DFT results

Within r2SCAN, Co<sub>4</sub>PdSe<sub>8</sub> [F-43m, no. 216] is found to have an average volume per atom of 19.1 Å3/atom.

Within r2SCAN, Mn12P7 [P-6] is found to have an average Bader volume of Mn of 10.2 Å^3 and an average Bader volume of P of 15.5 Å^3.

Within r²SCAN+rVV10, C<sub>12</sub>H<sub>9</sub>Br<sub>2</sub>NO<sub>2</sub>S [P-1, no. 2] is found to have an energy spacing of the two uppermost valence bands of 0.03 eV.

Within r2SCAN, AlAsO<sub>4</sub> [I-4, no. 82] is found to have a m<sub>e</sub>* of 0.57 m_e.

Within r2SCAN, LaScS<sub>2</sub> [R3m, no. 160] is found to have a S 3p-band center vs. E<sub>F</sub> (occupied states) of -4.92 eV.

Ca4Ti3O10 [I4/mmm] was studied in HSE06, where its theoretical VBM–CBM gap equals 3.39 eV.

Within r²SCAN+U, AgPuO<sub>4</sub> [C2/m, no. 12] is found to have an average volume per atom of 14.0 Å3/atom.

Mg5Pd4In [P4/mmm] was studied in r2SCAN, where its real part of the dielectric constant at a wavelength of 633 nm equals -15 and its dielectric loss factor ε″ at 633 nm wavelength equals 14.